The C–Cr complex (C_Si–Cr_i) in Si-I (charge 0, spin 2, about Cs symmetry, nucleus: Cr with 1 C at 2.08 Å and 8 Si at 2.39 to 2.95 Å, part of the defect and with the most spin) was studied in HSE06 (remark: transition-metal guests' couplings missed their lab check; the orbital term is left out, and may be large), where its ⁵³Cr principal hyperfine coupling constant (smallest in magnitude) equals 5.71 MHz, its middle ⁵³Cr hyperfine tensor eigenvalue (ordered by absolute value) equals 12.2 MHz, its largest-magnitude principal HFCC Aii(⁵³Cr) equals 14.8 MHz and its core spin-polarisation contribution to the ⁵³Cr Fermi contact term equals 49.2 MHz.